First-principles data

2H-MoTe2 (P6_3/mmc, hexagonal), Ge(Te) / DD-RSH-CAM / distance from the Ge atom to its nearest neighbour, Mo (charge 0): 2.52 Å / displacement of the Ge atom from the lattice site (charge 0): 0.65 Å